ordered Sc0.5Ga0.5N in R-3m (fixed ScInN2 cell) was studied in LDA, where its calculated smallest direct gap equals 1.557 eV.